{"formula": "Ac1 B1 C2 N2", "sg": "P-1", "xc": "r2SCAN", "mean atomic volume [Å^3/atom]": 15.3}
{"formula": "AcNiO3", "sg": "Pm-3m", "case": "temperature: 300", "xc": "self-consistent phonons (a learned potential corrected by PBEsol, on DFT's structure as the potential relaxed it when warm)", "SCPH static-limit frequency of the lowest superlattice phonon at 300 K with a potential corrected to the PBEsol level [cm^-1]": 59, "lowest static phonon frequency among modes that double the unit cell at 300 K from SCPH using a potential corrected to PBEsol [cm^-1]": 73, "static frequency of the lowest zone-center optical phonon at 300 K (SCPH, PBEsol-corrected potential) [cm^-1]": 145, "SCPH anharmonicity parameter σ at 300 K with a PBEsol-corrected interatomic potential": 0.26, "SCPH volume V at T = 300 K using an interatomic potential corrected to PBEsol [Å^3/atom]": 11.60, "SCPH phonon free energy at 300 K using a machine-learned potential corrected to PBEsol [meV/atom]": 17.7}
{"formula": "K7CuF9", "sg": "C2/m", "xc": "r2SCAN", "formation energy from the elements [eV/atom]": -2.74}
{"formula": "CsTaF6", "sg": "Fm-3m", "xc": "HSE06", "formation energy from the elements [eV/atom]": -3.42}
{"formula": "HfW2O6", "sg": "P42/mnm", "xc": "r2SCAN", "shear modulus G [GPa]": 100, "Young's modulus [GPa]": 264}
{"formula": "LiHfPtAl", "sg": "F-43m", "xc": "r2SCAN", "formation energy from the elements [eV/atom]": -0.95}
{"formula": "Li1 Mn1 Mo2 O8", "sg": "P1", "xc": "r²SCAN+U", "density [g/cm³]": 4.79, "energy above the lowest-energy combination of other phases [meV/atom]": 11}
{"formula": "K1 Mn2 O4", "sg": "P21/m", "xc": "r2SCAN", "formation energy from the elements [eV/atom]": -2.08}